Simulation summary

isolated Cs⁰–Tl⁰ atom pair, head-on approach along the lowest potential curve found, at the stated c.m. energy by scalar-relativistic LDA (remark: not checked against measurements; lacks spin-orbit coupling, which matters here) -> distance of closest approach (at 1 eV) 2.477 Å, distance of closest approach (at 3 eV) 2.264 Å, distance of closest approach (at 10 eV) 1.955 Å, distance of closest approach (at 30 eV) 1.646 Å, distance of closest approach (at 100 eV) 1.318 Å
an isolated pair of neutral Ti and Sb atoms, lowest electronic state found, head-on collision, by centre-of-mass energy by scalar-relativistic PBE0 (remark: not checked against measurements) -> distance of closest approach (at 1 eV) 1.980 Å, distance of closest approach (at 3 eV) 1.875 Å, distance of closest approach (at 10 eV) 1.671 Å, distance of closest approach (at 30 eV) 1.422 Å, distance of closest approach (at 100 eV) 1.129 Å, distance of closest approach (at 300 eV) 0.854 Å
isolated B⁰–Hg⁰ atom pair, head-on approach along the lowest potential curve found, at the stated c.m. energy by scalar-relativistic Hartree-Fock (remark: not checked against measurements) -> distance of closest approach (at 1 eV) 1.968 Å, distance of closest approach (at 3 eV) 1.703 Å, distance of closest approach (at 10 eV) 1.398 Å, distance of closest approach (at 30 eV) 1.128 Å, distance of closest approach (at 100 eV) 0.859 Å, distance of closest approach (at 300 eV) 0.645 Å
isolated Sb⁰–Tl⁰ atom pair, head-on approach along the lowest potential curve found, at the stated c.m. energy by scalar-relativistic PBE0 (remark: not checked against measurements; lacks spin-orbit coupling, which matters here) -> distance of closest approach (at 1 eV) 2.186 Å, distance of closest approach (at 3 eV) 2.040 Å, distance of closest approach (at 10 eV) 1.810 Å, distance of closest approach (at 30 eV) 1.565 Å, distance of closest approach (at 100 eV) 1.285 Å
isolated Mg⁰–Lu⁰ atom pair, head-on approach along the lowest potential curve found, at the stated c.m. energy by scalar-relativistic r2SCAN (remark: not checked against measurements) -> distance of closest approach (at 1 eV) 2.371 Å, distance of closest approach (at 3 eV) 2.041 Å, distance of closest approach (at 10 eV) 1.646 Å, distance of closest approach (at 30 eV) 1.325 Å, distance of closest approach (at 100 eV) 1.011 Å, distance of closest approach (at 300 eV) 0.752 Å
isolated S⁰–Nb⁰ atom pair, head-on approach along the lowest potential curve found, at the stated c.m. energy by scalar-relativistic PBE0 (remark: not checked against measurements) -> distance of closest approach (at 1 eV) 1.641 Å, distance of closest approach (at 3 eV) 1.591 Å, distance of closest approach (at 10 eV) 1.470 Å, distance of closest approach (at 30 eV) 1.284 Å, distance of closest approach (at 100 eV) 1.026 Å, distance of closest approach (at 300 eV) 0.783 Å
an isolated pair of neutral Kr and Sb atoms, lowest electronic state found, head-on collision, by centre-of-mass energy by scalar-relativistic ωB97M-V (remark: not checked against measurements) -> distance of closest approach (at 1000 eV) 0.686 Å, distance of closest approach (at 3000 eV) 0.4809 Å
isolated S⁰–Ta⁰ atom pair, head-on approach along the lowest potential curve found, at the stated c.m. energy by scalar-relativistic CCSD(T) (remark: not checked against measurements) -> distance of closest approach (at 1000 eV) 0.577 Å
isolated Cr⁰–Xe⁰ atom pair, head-on approach along the lowest potential curve found, at the stated c.m. energy by scalar-relativistic r2SCAN (remark: not checked against measurements) -> distance of closest approach (at 1000 eV) 0.619 Å, distance of closest approach (at 3000 eV) 0.440 Å
isolated Sr⁰–In⁰ atom pair, head-on approach along the lowest potential curve found, at the stated c.m. energy by scalar-relativistic CCSD(T) (remark: not checked against measurements) -> distance of closest approach (at 1000 eV) 0.689 Å, distance of closest approach (at 3000 eV) 0.4837 Å
isolated Ge⁰–Re⁰ atom pair, head-on approach along the lowest potential curve found, at the stated c.m. energy by scalar-relativistic r2SCAN (remark: not checked against measurements; lacks spin-orbit coupling, which matters here) -> distance of closest approach (at 1 eV) 1.794 Å, distance of closest approach (at 3 eV) 1.728 Å, distance of closest approach (at 10 eV) 1.590 Å, distance of closest approach (at 30 eV) 1.389 Å, distance of closest approach (at 100 eV) 1.127 Å
isolated B⁰–Zr⁰ atom pair, head-on approach along the lowest potential curve found, at the stated c.m. energy by scalar-relativistic CCSD(T) (remark: not checked against measurements) -> distance of closest approach (at 1000 eV) 0.3761 Å, distance of closest approach (at 3000 eV) 0.2304 Å
isolated Be⁰–Ag⁰ atom pair, head-on approach along the lowest potential curve found, at the stated c.m. energy by scalar-relativistic LDA (remark: not checked against measurements) -> distance of closest approach (at 1000 eV) 0.3599 Å, distance of closest approach (at 3000 eV) 0.2231 Å
isolated Pd⁰–La⁰ atom pair, head-on approach along the lowest potential curve found, at the stated c.m. energy by scalar-relativistic Hartree-Fock (remark: not checked against measurements) -> distance of closest approach (at 1 eV) 2.029 Å, distance of closest approach (at 3 eV) 1.896 Å, distance of closest approach (at 10 eV) 1.683 Å, distance of closest approach (at 30 eV) 1.464 Å, distance of closest approach (at 100 eV) 1.209 Å, distance of closest approach (at 300 eV) 0.979 Å
isolated Si⁰–Pt⁰ atom pair, head-on approach along the lowest potential curve found, at the stated c.m. energy by scalar-relativistic Hartree-Fock (remark: not checked against measurements) -> distance of closest approach (at 1000 eV) 0.575 Å, distance of closest approach (at 3000 eV) 0.4022 Å
isolated Si⁰–Y⁰ atom pair, head-on approach along the lowest potential curve found, at the stated c.m. energy by scalar-relativistic MP2 (remark: not checked against measurements) -> distance of closest approach (at 1 eV) 1.885 Å, distance of closest approach (at 30 eV) 1.313 Å, distance of closest approach (at 100 eV) 1.031 Å, distance of closest approach (at 300 eV) 0.753 Å, distance of closest approach (at 1000 eV) 0.516 Å, distance of closest approach (at 3000 eV) 0.3405 Å
an isolated pair of neutral Sc and Au atoms, lowest electronic state found, head-on collision, by centre-of-mass energy by scalar-relativistic LDA (remark: not checked against measurements) -> distance of closest approach (at 1000 eV) 0.636 Å, distance of closest approach (at 3000 eV) 0.4516 Å
isolated N⁰–Zn⁰ atom pair, head-on approach along the lowest potential curve found, at the stated c.m. energy by scalar-relativistic MP2 (remark: not checked against measurements; less sure, as one determinant describes the pair poorly) -> distance of closest approach (at 1 eV) 1.630 Å, distance of closest approach (at 3 eV) 1.417 Å
isolated Ge⁰–Sr⁰ atom pair, head-on approach along the lowest potential curve found, at the stated c.m. energy by scalar-relativistic ωB97M-V (remark: not checked against measurements) -> distance of closest approach (at 1 eV) 2.257 Å, distance of closest approach (at 3 eV) 2.017 Å, distance of closest approach (at 10 eV) 1.694 Å, distance of closest approach (at 30 eV) 1.406 Å, distance of closest approach (at 100 eV) 1.099 Å, distance of closest approach (at 300 eV) 0.838 Å
isolated Zn⁰–Ta⁰ atom pair, head-on approach along the lowest potential curve found, at the stated c.m. energy by scalar-relativistic r2SCAN (remark: not checked against measurements; lacks spin-orbit coupling, which matters here) -> distance of closest approach (at 1 eV) 2.070 Å, distance of closest approach (at 3 eV) 1.896 Å, distance of closest approach (at 10 eV) 1.630 Å, distance of closest approach (at 30 eV) 1.368 Å, distance of closest approach (at 100 eV) 1.097 Å
isolated B⁰–Re⁰ atom pair, head-on approach along the lowest potential curve found, at the stated c.m. energy by scalar-relativistic ωB97M-V (remark: not checked against measurements; lacks spin-orbit coupling, which matters here) -> distance of closest approach (at 1 eV) 1.427 Å, distance of closest approach (at 3 eV) 1.362 Å, distance of closest approach (at 10 eV) 1.228 Å, distance of closest approach (at 30 eV) 1.052 Å, distance of closest approach (at 100 eV) 0.821 Å, distance of closest approach (at 300 eV) 0.615 Å
isolated Pd⁰–Os⁰ atom pair, head-on approach along the lowest potential curve found, at the stated c.m. energy by scalar-relativistic Hartree-Fock (remark: not checked against measurements) -> distance of closest approach (at 300 eV) 0.963 Å, distance of closest approach (at 1000 eV) 0.733 Å, distance of closest approach (at 3000 eV) 0.539 Å
isolated P⁰–Hf⁰ atom pair, head-on approach along the lowest potential curve found, at the stated c.m. energy by scalar-relativistic Hartree-Fock (remark: not checked against measurements) -> distance of closest approach (at 1000 eV) 0.568 Å, distance of closest approach (at 3000 eV) 0.3986 Å
isolated Na⁰–Cu⁰ atom pair, head-on approach along the lowest potential curve found, at the stated c.m. energy by scalar-relativistic CCSD(T) (remark: not checked against measurements) -> distance of closest approach (at 1 eV) 1.715 Å, distance of closest approach (at 3 eV) 1.566 Å, distance of closest approach (at 10 eV) 1.328 Å, distance of closest approach (at 100 eV) 0.860 Å, distance of closest approach (at 300 eV) 0.635 Å, distance of closest approach (at 1000 eV) 0.4262 Å